Crystal & Space group & Case & Functional & Remark & Result \\
\hline
Ti(NEt2)4 adsorbed on bare C54-TiSi2(001) & - & coverage 0.64 per nm², intact & r2SCAN+rVV10 & the thin slab distorts; the surface is metastable, as it has a lower form & net Bader charge on the adsorbate -0.20 e; work function change on adsorption -0.78 eV \\
o-HfO$_{2}$ (Pca2₁, polar) & - & (111) film at 0% biaxial strain, single domain, axis 1 the long one and 3 along the polarization as counted from fluorite & GGA-PBEsol & not checked against measurements & elastic constant C11 395 GPa; elastic constant C22 400 GPa; elastic constant C33 390 GPa; elastic constant C23 132 GPa; elastic constant C13 120 GPa; elastic constant C12 155 GPa \\
perovskite SrTiO3 with 4 Ba for Sr in 8 formula units & - & one quasi-random cell, (111) film at +2% biaxial strain, space group Cc, pseudocubic axes a ≤ b ≤ c & GGA-PBEsol & not checked against measurements; for one orientation of the dopants; omits the quantum motion that keeps real SrTiO3 non-polar; includes local shifts around the defects & mean polar displacement of Ti along a 0.119 Å; mean polar displacement of Ti along b 0.107 Å; mean polar displacement of Ti along c 0.107 Å \\
unpassivated clean GaN(11$\bar{2}$0) surface & - & reaction Sc (adatom) + Ga (top layer) → Sc (top layer) + Ga (adatom) (an adatom's exchange into the top layer), 1.14 nm² cell & r2SCAN+rVV10 & not checked against measurements & reaction energy -1.85 eV; reaction energy (to the product, at the best site found) -2.05 eV \\
a-Si$_{3}$N$_{4}$ with 4.3 NH$_{2}$/nm² and 4.3 NH/nm² & - & etch step (*N)SiF3 + H2O(g) → *NH + SiF3(OH)(g) (H2O breaking the last Si-N back bond; once the site has reacted with 2 HF; the site also has a dative bond to *NH2), at the Si that starts bonded to F at 1.61, F at 1.61, F at 1.63, N at 1.73 and N at 2.15 Å, whose 1.73 Å bond breaks, 1.16 nm² cell & HSE06-D3(BJ)//r2SCAN+rVV10 with a CCSD(T) cluster correction & not checked against measurements; its edge-sharing tetrahedra may be unusually reactive; one patch of a glass that a learned potential made; one site of one small amorphous model; the surface is metastable, as it has a lower form & reaction energy (from the separated reactants to the separated products) -0.15 eV; reaction energy (from the separated reactants to the adsorbed products, before desorption) -0.80 eV; desorption energy of the gaseous product 0.65 eV \\
gas-phase dissociative electron attachment e⁻ + GeMe3(SMe) → GeMe2(SMe) + CH3⁻ & - & - & ωB97M-V//ωB97X-D3(BJ) & not checked against measurements & thermochemical threshold energy at 0 K 3.27 eV \\
gaseous PtCl⁺ & - & triplet, cation of: platinum monochloride & ωB97X-D3(BJ) & - & Hirshfeld charge on the Pt atom 0.84 e; Hirshfeld charge on the Cl atom 0.16 e; Hirshfeld spin population on the Pt atom 1.43; Hirshfeld spin population on the Cl atom 0.57 \\
gaseous Mo(CO)2(NO) & - & name: dicarbonyl(nitrosyl)molybdenum & binary-encounter-Bethe (BEB) theory on Hartree-Fock orbitals with an ωB97M-V threshold & not checked against measurements; its ionization threshold is unsure; Hartree-Fock's electronic state may differ from DFT's & electron-impact ionization rate coefficient (Maxwellian electrons, kT = 2 eV) 6.6e-16 m³/s; electron-impact ionization rate coefficient (Maxwellian electrons, kT = 3 eV) 3.7e-15 m³/s; electron-impact ionization rate coefficient (Maxwellian electrons, kT = 5 eV) 1.9e-14 m³/s; electron-impact ionization rate coefficient (Maxwellian electrons, kT = 10 eV) 8.8e-14 m³/s \\
gaseous tricarbonyl(methylcyclopentadienyl)manganese (Mn(MeCp)(CO)3) & - & C atom (bonded to H, 2 C and Mn; C-C 1.41 to 1.43 Å, C-Mn 2.14 Å; one of 2 alike), isolated molecule & r2SCAN on r2SCAN+rVV10 geometries & - & Bader charge of C (ground state) -0.13 e; Bader charge of C (with the core hole, counting its charge) -1.22 e \\
amorphous In-Ga-Zn oxide (In:Ga:Zn = 2:2:1) & - & In atom (bonded to 6 O at 2.05 to 2.36 Å), defect-free, quenched sample 4 & r2SCAN with semicore states & such values missed their lab check, which had only other elements; a learned potential made the glass & quadrupole coupling C_Q of ¹¹⁵In 86 MHz \\
low-density amorphous InGaZnO$_{4}$ (5.53 g/cm³) containing one interstitial O$_{2}$ molecule & - & at a site beside a void where it rests at charge 0 as a triplet O2 molecule, with O bonded to no metal, and O bonded to no metal & HSE06 (relaxed in HSE06) & a learned potential made the glass; not checked against measurements, and a related check on crystals missed; one site in one model; the glass itself moved as HSE06 relaxed it & effective correlation energy U 0.37 eV \\
quartz (silica) & P3$_{2}$21, No. 154 & copper interstitial defect, charge +1, atom: O with 2 Si at 1.66 to 1.67 Å and 1 Cu at 1.91 Å, 1.9 Å from the defect & HSE06 ΔSCF on r2SCAN geometries & such values missed their lab check & core-level O 1s binding-energy shift (relative to the perfect crystal) 1.82 eV \\